Fe₅Si (Cmmm)
functional: PET-OMat-S (machine-learned potential)
formation energy: -0.2 eV atom⁻¹